Task: estimate the GGA-PBE result for AgNiSn2 (P-3m1).
Answer: lattice constant a 4.149 Å, lattice constant c 5.486 Å, density 8.200 g/cm³, mean distance to the nearest neighbour 2.666 Å and shortest distance between two atoms 2.641 Å

Q: What does GGA-PBEsol give for a gallium-on-zirconium substitution (site 1 of 2) in HfZr2GeO8 (Pm) (1/4 substitution)?
A: The lattice constant a is 6.250 Å, the lattice constant b is 3.878 Å, the lattice constant c is 9.285 Å, the mean distance from the doped site to its 5 nearest neighbours is 1.934 Å and the change in volume per atom is -3.170 %.

Q: What does GGA-PBE give for an aluminum-on-silicon substitution (site 1 of 2) in ordered Hf0.5Zr0.5SiO4 (I-4m2) (dopant: Al, 25%)?
A: The lattice constant a is 6.678 Å, the lattice constant c is 6.110 Å, the mean distance from the doped site to its 4 nearest neighbours is 1.763 Å and the change in volume per atom is 1.691 %.

Q: What does GGA-PBE give for ordered GaAs0.5Sb0.5 (P3m1)?
A: The lattice constant a is 4.222 Å, the lattice constant c is 6.961 Å, the density is 5.193 g/cm³, the mean distance to the nearest neighbour is 2.547 Å and the shortest distance between two atoms is 2.500 Å.

Q: What does GGA-PBEsol give for Ge2Si5 (Cm)?
A: The lattice constant a is 12.90 Å, the lattice constant b is 3.897 Å, the lattice constant c is 11.68 Å and the β of the conventional cell is 95.75 °.

Q: What does GGA-PBEsol give for C substituting for N in BaSrNBr (R3m) (1 in 7)?
A: The lattice constant a is 4.007 Å, the lattice constant c is 22.71 Å, the mean distance from the doped site to its 6 nearest neighbours is 2.776 Å and the change in volume per atom is 1.358 %.

Q: What does GGA-PBE give for an indium-on-lead substitution (next to 1 Se and 5 Te) in Pb3SnSeTe3 (P4/mmm) (1/12 substitution)?
A: The lattice constant a is 4.545 Å, the lattice constant c is 12.84 Å, the mean distance from the doped site to its 6 nearest neighbours is 3.194 Å and the change in volume per atom is -0.590 %.

Task: estimate the GGA-PBEsol result for PtGa (C2).
Answer: lattice constant a 3.658 Å, lattice constant b 6.621 Å, lattice constant c 2.780 Å, density 13.06 g/cm³, mean distance to the nearest neighbour 2.567 Å and mean distance from Pt to its 8 nearest neighbours 2.622 Å

Q: What does GGA-PBE give for ZrN (I4/mmm) (-0.75% biaxial strain in the (001) plane)?
A: The lattice constant a is 3.224 Å and the lattice constant c is 4.608 Å.

Task: estimate the GGA-PBE result for a silicon-on-lead substitution in PbF2 (Fm-3m) (1/8 substitution).
Answer: lattice constant a 6.114 Å, mean distance from the doped site to its 8 nearest neighbours 2.764 Å and change in volume per atom 6.152 %

Q: What does PBE+D3(BJ) give for TiPI (P3m1)?
A: The lattice constant a is 3.646 Å and the lattice constant c is 5.965 Å.

Q: What does GGA-PBE give for an antimony-on-tin substitution (next to 4 S and 2 Te) in ordered SnS1.5Te0.5 (Ima2) (1/8 substitution)?
A: The lattice constant a is 7.864 Å, the lattice constant b is 10.84 Å, the lattice constant c is 7.557 Å, the mean distance from the doped site to its 6 nearest neighbours is 2.799 Å and the change in volume per atom is 0.047 %.

Task: estimate the GGA-PBEsol result for Mg substituting for Sc (site 1 of 2) in YSc2InN4 (R3m) (under -2.4% of biaxial strain in the (0001) plane, 12.5% Mg).
Answer: lattice constant a 3.203 Å, lattice constant c 31.98 Å, mean distance from the doped site to its 6 nearest neighbours 2.266 Å and change in volume per atom -0.061 %

Q: What does GGA-PBEsol give for Zr2V2GeSi (P4mm)?
A: The lattice constant a is 3.666 Å and the lattice constant c is 7.223 Å.

Task: estimate the GGA-PBEsol result for an antimony-on-tin substitution (site 3 of 5) in ordered Sn0.5Ge0.4Si0.1 (Cm) (1/15 substitution).
Answer: lattice constant a 7.482 Å, lattice constant b 4.316 Å, lattice constant c 17.85 Å, mean distance from the doped site to its 4 nearest neighbours 2.818 Å and change in volume per atom 0.739 %

Q: What does GGA-PBEsol give for a cesium-on-strontium substitution in BaSrTiSnO6 (F-43m) (1/4 substitution)?
A: The lattice constant a is 8.075 Å, the mean distance from the doped site to its 12 nearest neighbours is 2.979 Å and the change in volume per atom is 1.236 %.

Q: What does GGA-PBEsol give for Cl substituting for Se in Zn2TeSe (P-4m2) (1 in 8)?
A: The lattice constant a is 4.177 Å, the lattice constant c is 5.816 Å, the mean distance from the doped site to its 4 nearest neighbours is 2.628 Å and the change in volume per atom is 1.201 %.

Q: What does GGA-PBE give for MgHfOs2C4 (P4mm)?
A: The lattice constant a is 3.649 Å and the lattice constant c is 7.326 Å.

Q: What does GGA-PBEsol give for a calcium-on-yttrium substitution (site 3 of 3) in Y3In2Al2GaN8 (Cm) (1/6 substitution)?
A: The lattice constant a is 21.20 Å, the lattice constant b is 3.197 Å, the lattice constant c is 5.645 Å, the mean distance from the doped site to its 6 nearest neighbours is 2.368 Å and the change in volume per atom is -0.259 %.

Task: estimate the GGA-PBEsol result for a strontium-on-potassium substitution (6-fold site) in K3GaO3 (C2/m) (1/12 substitution).
Answer: lattice constant a 7.047 Å, lattice constant b 11.24 Å, lattice constant c 6.452 Å, mean distance from the doped site to its 6 nearest neighbours 2.613 Å and change in volume per atom 1.961 %

Q: What does GGA-PBEsol give for Sr substituting for K (10-fold site) in K3ZnH5 (I4/mcm) (1 in 12)?
A: The lattice constant a is 7.216 Å, the lattice constant c is 11.17 Å, the mean distance from the doped site to its 10 nearest neighbours is 2.820 Å and the change in volume per atom is -1.945 %.

Q: What does GGA-PBE give for CrF3 (R-3c)?
A: The lattice constant a is 5.066 Å and the lattice constant c is 13.34 Å.
In the lab, CrF3 (R-3c) shows a = 4.98, c = 13.22 Å (trigonal).

Q: What does r²SCAN give for Sb substituting for Ge (site 3 of 3) in SiGe (C2/m) (5.56% Sb)?
A: The lattice constant a is 17.17 Å, the lattice constant b is 3.933 Å, the lattice constant c is 7.887 Å, the mean distance from the doped site to its 4 nearest neighbours is 2.593 Å and the change in volume per atom is 1.176 %.

Task: estimate the PBE+D3(BJ) result for HfTaS2Se2 (P2/m).
Answer: lattice constant a 5.949 Å, lattice constant b 3.505 Å, lattice constant c 6.085 Å, density 7.613 g/cm³, mean distance to the nearest neighbour 2.529 Å and β of the conventional cell 91.19 °